## ordered In₀.₅Ga₀.₅AlO₃ (Cm)
DFT (PBEsol) results
formation energy: -2.41 eV/atom

## Ga₄PN₃ (P3m1)
DFT (PBE) results
volume: 13.8 Å³/atom